Calculated properties

- solid In(iPr-amd)2Cl, 2 formula units per primitive cell of the C2/c molecular crystal: rev-vdW-DF2 mean In–Cl bond distance 2.416 Å, mean In–N bond distance 2.237 Å, shortest non-bonded Cl...H distance between molecules 2.67 Å, minimum intermolecular H–H distance 2.23 Å, minimum intermolecular C–C distance 3.40 Å, shortest non-bonded In...C distance between molecules 4.35 Å